| Formula | Case | Method | Remark | Result |
|---|---|---|---|---|
| amorphous HfO₂ surface with an OH density of 6.7 nm⁻² | reaction Hf(NMe2)4 → HfC8H24N4(H)* (in which the surface's O-H bond parts, with what it took from the surface in brackets; Hf(NMe2)4 = tetrakis(dimethylamido)hafnium) at a full inhibitor layer of butyltrihydroxysilane (bound by Si(nBu)(OH)3 + OH* → SiC4H11O3* + H2O; 4.2 per nm²), slab cell with a surface area of 1.19 nm² | ωB97M-V//r2SCAN+rVV10 | not checked against measurements; from a constrained structure, not a true saddle; one patch of a glass that a learned potential made; the reference layer relaxed to a lower form; the top may be a constrained point on the way into the layer | ETS − E(separated reactants) -0.09 eV |
| clean copper (111) surface | reaction Hf(NMe2)4 → Hf(NMe2)3* + NMe2* (Hf(NMe2)4 = tetrakis(dimethylamido)hafnium) at a full inhibitor layer of isopropanol (bound by iPrOH → C3H7O* + ½ H2; 3.4 per nm²), less one molecule per cell,, slab cell with a surface area of 1.48 nm² | optB88-vdW//r2SCAN+rVV10 | not checked against measurements; an unconfirmed saddle; the inhibitors move aside, over an unknown barrier | ETS − E(separated reactants) 0.36 eV; reaction barrier from the adsorbed state 1.49 eV |
| dried amorphous SiO2, with strained, exposed Si and 1.4 free OH per nm² | reaction [C2H6N]* + Ru(tmm)(CO)3 → [C2H6N]Ru(tmm)(CO)2* + CO (Ru(tmm)(CO)3 = tricarbonyl(trimethylenemethane)ruthenium) at a full inhibitor layer of (dimethylamino)trimethylsilane (bound by SiMe3(NMe2) → SiC3H9* + C2H6N*; 0.7 per nm²), 1.45 nm² cell | HSE06-D3(BJ)//r2SCAN+rVV10 | not checked against measurements; an unconfirmed saddle; one patch of a glass that a learned potential made; the slab has a lower form | ETS − E(separated reactants) 1.51 eV; reaction barrier from the adsorbed state 2.30 eV |
| O-terminated TiN(111) (a complete O layer on the sites of the next N layer, H on a third of the O) carrying the product of O-H* + MoOF₄ → O-MoOF₃* + HF | reaction MoOF3* + H2 → MoHOF2* + HF, slab cell with a surface area of 0.93 nm² | r2SCAN+rVV10 | not checked against measurements; the reference surface relaxed to a lower form | ETS − E(separated reactants) 1.14 eV; reaction energy with the products still adsorbed, referenced to the separated reactants 0.85 eV; energy of the separated products relative to the separated reactants 1.16 eV; byproduct desorption energy, E_des 0.31 eV |
| bare Ru(0001) | reaction C3H7O* + H2 → iPrOH + H* at a full inhibitor layer of isopropanol (bound by iPrOH → C3H7O* + ½ H2; 3.8 per nm²), 1.57 nm² cell | rev-vdW-DF2//r2SCAN+rVV10 | r2SCAN+rVV10 missed its lab check on layers' densities and losses; a lower path may exist | ETS − E(separated reactants) 0.29 eV |
| clean tungsten (110) surface | reaction [C3H4F3S]* + Hf(NMe2)4 → NMe2* + [C3H4F3S]Hf(NMe2)3 (Hf(NMe2)4 = tetrakis(dimethylamido)hafnium) at a full inhibitor layer of CF3C2H4SH (bound by CF3C2H4SH → C3H4SF3* + ½ H2; 6.1 per nm²), slab cell with a surface area of 1.48 nm² | optB88-vdW//r2SCAN+rVV10 | not checked against measurements; an inhibitor lifts off the surface, over an unknown barrier; from a constrained structure, not a true saddle | ETS − E(separated reactants) 9.11 eV; reaction barrier from the adsorbed state 9.95 eV |
| clean cobalt (0001) surface | reaction [C4H10O3P]* + HfCl4 → Cl* + [C4H10O3P]HfCl3* at a full inhibitor layer of butylphosphonic acid (bound by BuPO3H2 → PC4H10O3* + ½ H2; 5.4 per nm²), less one molecule per cell,, slab cell with a surface area of 1.47 nm² | r2SCAN+rVV10 | not checked against measurements; the top may be a constrained point on the way into the layer | ETS − E(separated reactants) 0.04 eV |
| amorphous Si₃N₄ with F and NH surface densities of 4.3 and 4.3 nm⁻², respectively | reaction N-H* + Ru(EtCp)2 → N-Ru(EtCp)* + EtCpH (Ru(EtCp)2 = bis(ethylcyclopentadienyl)ruthenium), slab cell with a surface area of 1.16 nm² | ωB97M-V//r2SCAN+rVV10 | r2SCAN+rVV10 missed its lab check on barriers; its edge-sharing tetrahedra may be unusually reactive; one patch of a glass that a learned potential made; the slab has a lower form | ETS − E(separated reactants) 1.92 eV |